## gaseous Mo(CO)5(py)⁺, doublet, cation of: pentacarbonyl(pyridine)molybdenum
ωB97X-D3(BJ) results
Hirshfeld charge on Mo: 0.33 e
Hirshfeld q<sub>min</sub>(CO ligand): 0.06 e
Hirshfeld charge of the most positive CO ligand: 0.07 e
Hirshfeld fragment charge, pyridine: 0.34 e
Hirshfeld N<sub>α</sub> − N<sub>β</sub> for the Mo atom: 0.68
minimum Hirshfeld spin population on a single CO ligand: 0.04